Simulation summary

1. monoclinic ordered Y$_3$CSe$_{1.5}$S$_{0.5}$ in C2/m: r²SCAN CIELAB lightness L* 58, a* value -2, CIELAB yellow-blue coordinate b* 1, CIE 1976 a,b chroma 2
2. monoclinic Pt$_2$GeBi$_3$ in Pm: r2SCAN+rVV10 CIELAB lightness L* 82, a* value 0.00, CIELAB yellow-blue coordinate b* -1, CIE 1976 a,b chroma 1